Crystal, Space group, Method, Formation energy per atom [eV/atom]
Nb3GaB4, "Pmmm, no. 47", r2SCAN, -0.64
CsCd2, Cmcm, r2SCAN, -0.06
Tl3BiSe3, "R3m, no. 160", r2SCAN, -0.43
Li9Y, "P4/nmm, no. 129", r2SCAN, 0.02
BaRh3Si2, "P6/mmm, no. 191", PBEsol, -0.85
Cs2NaTaO4, P21/m, r2SCAN, -2.46
Rb2NbO2(AsO4), P21/m, r2SCAN, -2.19
CaAlH, "P4/nmm, no. 129", r2SCAN, -0.30
CsAgBi3, "I4mm, no. 107", r2SCAN, -0.17
TlAgO2, "R-3m, no. 166", r²SCAN+rVV10, -0.58
Sr4NiPd, "Pmc2_1, no. 26", PBEsol, -0.21
BaCuBiAs, "I4/mmm, no. 139", r2SCAN, -0.65